formula & space group & case & measured & theory & remark & result \\
\hline
O8P2PbTi & C2/m, No. 12 & - & - & r²SCAN & doubtful & hole mass (harmonic mean over directions) 2.201 m_e \\
InPd6Te & P4/mmm, No. 123 & [110] axis strained by +2%, remaining dimensions unchanged & - & r2SCAN+SOC & - & density of states within about 0.2 eV of the Fermi level 0.464 states/eV per atom; energy relative to the unstrained cell 4.122 meV/atom; uniaxial stress, positive in tension 3.884 GPa \\
tetragonal calcium titanate perovskite & - & under biaxial strain of -1.5% in the (001) plane & unstrained CaTiO3 (orthorhombic perovskite, Pnma): smallest direct gap 3.5 eV (Gamma-Gamma, approximate) & PBEsol & - & calculated smallest direct gap 2.379 eV \\
K2NaLaF6 & I4/m & - & - & r²SCAN & - & volume 18 Å³ per atom \\
AsFePd & P4/nmm, No. 129 & - & - & r²SCAN & - & reflectance at 589 nm 46.55 %; refractive index at 589 nm 3.030; extinction coefficient at 589 nm 2.537; refractive index at 193 nm 1.653; extinction coefficient at 193 nm 2.061 \\
O3SrTl & Pm-3m, No. 221 & in the unit cell of BaTlO3 & - & optB88-vdW & - & calculated band gap 0.0 eV \\
AlCl6Cs2Tl & Fm-3m, No. 225 & in the unit cell of Cs2TlRhCl6 & - & r²SCAN & - & calculated smallest direct gap 4.654 eV \\
As2EuPt & Cmcm, No. 63 & - & - & r²SCAN & - & density of states within about 0.2 eV of the Fermi level 0.624 states/eV per atom; spin polarisation near the Fermi level 54.30 %; largest spin moment on one atom 6.462 μB \\